First-principles data

According to HSEsol, TaP in I4_1md has a calculated energy of the lowest unoccupied state relative to the highest occupied state of 0.115 eV.
At the RS-DDH level, a Ba-for-La substitution in orthorhombic LaGaO3 (1/8 substitution) (remark: doubtful: the run may have ended in a false, metastable or unconverged electronic or spin state) shows a calculated energy of the lowest unoccupied state relative to the highest occupied state of 0.000 eV and a largest local spin magnetic moment μ_spin of 0.089 Bohr magnetons.